We ran r2SCAN + T-matrix and Boltzmann transport on P incorporated on the Si sublattice in 4H-CSi (P63mc) (4H, Si(k) site, q = +1, defect concentration 1×10²⁰ cm⁻³, free-carrier scattering neglected) (remark: this method missed its lab check on dopants that give free carriers; the defect's scattering is probably a little low) and found that its average phonon-defect relaxation rate 1/τ at 2 THz, force-constant change only is 0.0033 ns⁻¹, its average phonon-defect relaxation rate 1/τ at 3 THz, force-constant change only is 0.018 ns⁻¹, its average phonon-defect relaxation rate 1/τ at 4 THz, force-constant change only is 0.064 ns⁻¹, its average phonon-defect relaxation rate 1/τ at 6 THz, force-constant change only is 0.49 ns⁻¹, its average phonon-defect relaxation rate 1/τ at 8 THz, force-constant change only is 3.2 ns⁻¹ and its average phonon-defect relaxation rate 1/τ at 12 THz, force-constant change only is 9.5 ns⁻¹.